HSE run on Ag2O3 in Fdd2, -2% (100) biaxial strain finished: longest Ag–X distance (X = first-shell neighbor) = 2.040 Å, strain perpendicular to the (100) plane = 1.266 %
r²SCAN run on CaAg4P2 in Cmmm, at 10 GPa finished: longest Ag–X distance (X = first-shell neighbor) = 2.859 Å, ΔV/V0 = -8.809 %